First-principles data

Q: What does r²SCAN give for orthorhombic La₂Co₉Al in Cmmm?
A: The mean atomic volume is 15 Å³/atom.

Q: What does r²SCAN give for tetragonal La₅Pd₂Au in I4/mcm?
A: The mean atomic volume is 28 Å³/atom.